Task: estimate the DFT (LDA) result for Rh4NiIn5(101) (P4/mmm) (9.2 Å thick layer).
Answer: mean density of states in a window of roughly ±0.2 eV centred on E_F 0.660 states/eV per atom

Task: estimate the optB86b-vdW result for IrSn2(311) (Fm-3m) (9.6 Å thick layer).
Answer: mean density of states in a window of roughly ±0.2 eV centred on E_F 0.620 states/eV per atom

Task: estimate the DFT (PBEsol) result for MoPAs(110) (C2/m) (5.9 Å thick layer).
Answer: mean density of states in a window of roughly ±0.2 eV centred on E_F 0.605 states/eV per atom

Task: estimate the hybrid DFT (HSE06) result for the (100) surface of CaMgPt2Al (I-4m2) (8.2 Å film) (remark: doubtful).
Answer: mean density of states in a window of roughly ±0.2 eV centred on E_F 0.293 states/eV per atom

Q: What does hybrid DFT (HSE06) give for the (010) surface of Zn2SnAs3 (Cc) (12.2 Å film)?
A: The mean density of states in a window of roughly ±0.2 eV centred on E_F is 0.324 states/eV per atom.

Task: estimate the DFT (r2SCAN) result for Nb2S(100) (C2/m) (13.6 Å thick layer).
Answer: mean density of states in a window of roughly ±0.2 eV centred on E_F 0.496 states/eV per atom

Task: estimate the DFT (r2SCAN) result for Au5Ag4Ge (P4/mmm).
Answer: mean density of states in a window of roughly ±0.2 eV centred on E_F 0.301 states/eV per atom

Task: estimate the hybrid DFT (HSE06) result for Ti4Ru5Sn(110) (P4/mmm) (6.5 Å thick layer).
Answer: mean density of states in a window of roughly ±0.2 eV centred on E_F 0.436 states/eV per atom

Q: What does MS2 give for a (100) film of GeTe (about 12 Å thick, with Cd for the outermost Ge)?
A: The mean density of states in a window of roughly ±0.2 eV centred on E_F is 0.305 states/eV per atom.

Q: What does HSE12 give for MgPt5Pd2(100) (I4/mmm) (7.8 Å thick layer) (remark: doubtful: the k-mesh, or the interpolation on it, may be too coarse)?
A: The mean density of states in a window of roughly ±0.2 eV centred on E_F is 0.373 states/eV per atom.

Task: estimate the r2SCAN+rVV10 result for Fe2CoNi(11-20) (R3m) (3.7 Å thick layer).
Answer: mean density of states in a window of roughly ±0.2 eV centred on E_F 0.742 states/eV per atom, spin polarization near the Fermi level -62.63 % and maximum local spin moment 3.180 Bohr magnetons

Task: estimate the hybrid DFT (HSE06) result for a (001)-oriented film of WCr (~13 Å thick ({110} of the parent cubic lattice)).
Answer: mean density of states in a window of roughly ±0.2 eV centred on E_F 0.489 states/eV per atom